Calculated properties

Crystal  Space group  Case  Theory  Remark  Result
self-localized holes in the peroxide configuration (q = +2) in an amorphous In-Zn-O network with 1 In to every 2 Zn  -  localized within a few Å of an O site at the valence band maximum, originally coordinated by three Zn at 1.87, 1.90 and 1.92 Å  DFT-HSE06  a learned potential made the glass; not checked against measurements, and a related check on crystals missed; a single hole may be bound too weakly; one site in one model  defect correlation energy U_eff -0.74 eV
Si(100)-(2×1), with one H on each dimer atom, carrying the product of Si-H* + RuCpEt(CO)2 → Si-RuEt(CO)2* + CpH  -  reaction RuEt(CO)2* + H2 → RuH(CO)2* + C2H6 (with further changes of bonds), supercell area 1.18 nm², p_gas = 10 Pa  transition-state theory on r2SCAN+rVV10  not checked against measurements; a lower path may exist; includes a rearrangement of the surface; other bonds change too  log10 of the net rate per site in s⁻¹ at 150 °C, for this reaction in the absence of competing ones 2.7; log10 of the net rate per site in s⁻¹ at 250 °C, for this reaction in the absence of competing ones 2.7; log10 of the net rate per site in s⁻¹ at 350 °C, for this reaction in the absence of competing ones 2.7; log10 of the net rate per site in s⁻¹ at 450 °C, for this reaction in the absence of competing ones 2.7
Pt(CH3)2* → Pt(CH3)* + CH3* over the Si-terminated (011) facet of PtSi (b < a < c)  -  -  harmonic transition-state theory on RPBE//rev-vdW-DF2  a pose with a barely broken bond is lower; the barrier may be too low, as DFT didn't follow the whole path; an earlier saddle may be higher  log10 of the rate constant of the forward reaction in s⁻¹ at 200 °C 13.0; log10 of the rate constant of the forward reaction in s⁻¹ at 300 °C 13.0; log10 of the rate constant of the forward reaction in s⁻¹ at 400 °C 13.0
bare W(110) surface  -  surface W atom (bonded to 10 W, and to O of the adsorbate; 0.1 Å above the adsorbate-free surface's top heavy atom; one of 3 alike) beside intact adsorbed EtCOOH, surface coverage 0.88 nm⁻²  r2SCAN on r2SCAN+rVV10 geometries  -  Bader atomic charge q(W) in the electronic ground state 0.25 e; final-state Bader charge of W, including the core-hole charge -0.31 e; spread of the W 4f7/2 initial-state shifts across like atoms (highest minus lowest) 0.06 eV
amorphous In-Zn mixed oxide with a molar In-to-Zn ratio of 1:3  -  In atom (bonded to 6 O; to 5 O without the defect; 3.90 Å from the defect) at an O vacancy (charge 0; the missing O was bonded to 1 In and 3 Zn; nearest metals Zn at 1.8 Å, Zn at 1.8 Å, Zn at 1.8 Å, In at 2.2 Å and Zn at 3.1 Å)  LAK on r2SCAN geometries  such values missed their lab check, which had only other elements; a learned potential made the glass; includes a lasting rearrangement of the glass  indium-115 quadrupolar coupling C_Q -224 MHz
alpha-Al2O3  R-3c  point defect Gd_Al, direction-averaged, at a neutral defect density of 1e20 cm^-3  HSE06 (partly with r2SCAN force constants) + T-matrix and Boltzmann transport  the same calculation in r2SCAN missed its lab check; may not be converged in the phonon mesh  200 K lattice thermal conductivity 35.9 W m⁻¹ K⁻¹; 400 K lattice thermal conductivity 18.7 W m⁻¹ K⁻¹; 600 K lattice thermal conductivity 13.2 W m⁻¹ K⁻¹
CH3NCH2* → CH3NCH* + H* on Si/Ti-terminated Ti5Si3(0001)  -  -  optB88-vdW//rev-vdW-DF2  not checked against measurements; the program warned about an electronic state  ΔE_rxn (species adsorbed separately) -1.52 eV
phosphorus-doped oxide (PSG) with 1 P per 8 Si (Si32P4O74 cell)  -  reaction P-O + H2 → P-H + H-O of one molecule with one P-O bond, one representative 1.57 Å P–O bond in a 153° P–O–Si linkage, with 4 O ligands on the attacked P and 1 P and 1 Si on the leaving O  transition-state theory on r2SCAN+rVV10  not checked against measurements; the glass is a bond-switching model; may be several orders of magnitude too high; the highest of 2 saddles; the H passes by way of another atom; a higher saddle may lie on the way; no tunnelling or back reaction  common logarithm of the rate constant in s⁻¹ at T = 25 °C, given a molecule neighboring the bond -31.4; log10 of the number of reactions per bond per second at 25 °C when equilibrated with the gas at 1 bar -34.1
β-Si3N4  -  point defect Ge_N, minimum-energy configuration at every charge state  DD-r2SCAN  not checked against measurements  ΔV_rel (q = +3, E_F = E_V) 3.7 Å^3; defect relaxation volume in charge state +3 at E_F = E_CBM 10.5 Å^3; strain derivative of the defect formation energy, dE_f/dε, for biaxial tension in the (001) plane, q = +3, E_F at the VBM -328 meV/%; strain derivative of the defect formation energy for uniaxial stress along [100] (tensile strain positive), charge state +3, E_F at the VBM, minimum over defect orientations -149 meV/%; maximum strain derivative of the defect formation energy over orientations, uniaxial tension along [100], charge state +3, Fermi level at the VBM -29 meV/%
isolated neutral Cu–Ag diatomic system  -  pair potential normalized to the Coulomb repulsion of the bare nuclei, lowest electronic state obtained  scalar-relativistic r2SCAN  not checked against measurements  screening function χ at an internuclear separation of 0.3 Å 0.131; screening function χ at an internuclear separation of 0.35 Å 0.103; screening function χ at an internuclear separation of 0.4 Å 0.0814; screening function χ at an internuclear separation of 0.45 Å 0.0660; screening function χ at an internuclear separation of 0.5 Å 0.0531; screening function χ at an internuclear separation of 0.6 Å 0.0332
low-density non-crystalline InGaZnO4 (mass density 5.53 g/cm³)  -  O atom (bonded to 2 In and 2 Zn at 1.91 to 2.29 Å), pristine structure from quench run 1  LAK on r2SCAN geometries  such values missed their lab check; a learned potential made the glass  ¹⁷O quadrupole coupling constant (C_Q) -1.89 MHz
Si–H bond scission by HF2⁻(aq) in the SiGe model cluster Si(GeH3)2F–H  -  explicit solvation by 3 further H2O, 1 mol dm⁻³ etchant, by an associative mechanism  ωB97M-V/SMD//B3LYP-D4  this method missed its lab check; no saddle was found, so a constrained structure stands in for it  E_elec rel. to isolated reactants (TS1, Si-F formation/H transfer) -23.2 kJ/mol